{"compound": "Mo(321) with adsorbed cyclo-C(CH2CH3)CH2CH2CH2CH2CH", "method": "detailed balance with unit sticking on rev-vdW-DF2", "remark": "this method missed its lab check on binding energies", "log10 k_des (s⁻¹) at 200 °C": -2.1, "log10 k_des (s⁻¹) at 300 °C": 1.5, "log10 k_des (s⁻¹) at 400 °C": 4.0}
{"compound": "SiHF3 on Si-terminated NbSi2(10-12)", "method": "detailed balance with unit sticking on rev-vdW-DF2", "remark": "this method missed its lab check on binding energies; some starts fell apart, so it may be short-lived", "log10 k_des (s⁻¹) at 200 °C": 13.1, "log10 k_des (s⁻¹) at 300 °C": 13.4, "log10 k_des (s⁻¹) at 400 °C": 13.5}